First-principles data

[r2SCAN ΔSCF on r2SCAN+rVV10 geometries] bare Ru(0001), surface Ru atom (bonded to 9 Ru, and to Cl and Sn of the adsorbate; level with the adsorbate-free surface's top heavy atom) beside reacted SnCl4 (split into Sn (on Ru) and 4 × Cl (on Ru)), coverage 0.99 per nm² (remark: its lab check passed, but had no case like this; other products may be lower): Ru 3d5/2 binding energy (referenced to the Fermi level, calibrated to one measured line) = 279.69 eV, Ru 3d5/2 chemical shift referenced to the substrate's own Ru 3d5/2 line = -0.30 eV, initial-state component of the Ru 3d5/2 binding energy shift with respect to the substrate line = -0.23 eV, relaxation contribution to the Ru 3d5/2 chemical shift with respect to the substrate peak = -0.07 eV